Compound & System & Functional & Remark & Result \\
\hline
a-SiO2 surface with 4.1 Si-CH3 moieties per nm² & one impact of a neutral 15 eV Ar atom, incident along the normal, on a line that passes 0.98 Å from H 1.2 Å above the top and 1.54 Å from H 1.4 Å above the top, slab at 0 K & RPBE on r2SCAN geometries & not checked against measurements; a longer run might end differently; one trajectory, not a mean; a learned potential made the glass; too near zero to tell its sign & lasting energy change (of the relaxed slab holding the Ar and whatever left it, at rest, over the untouched slab and the free projectile) 0.16 eV \\
bare Si(100), with buckled dimers (p(2×2)) & one impact of a neutral 50 eV Kr atom, incident along the normal, on a line that passes 1.79 Å from Si at the top and 0.84 Å from Si 1.4 Å below the top, slab at 0 K & r2SCAN+rVV10 on r2SCAN geometries & not checked against measurements; a longer run might end differently; not converged with the k-mesh; one trajectory, not a mean & lasting energy change (of the relaxed slab and whatever left it, at rest, over the untouched slab and the free projectile) 9.03 eV \\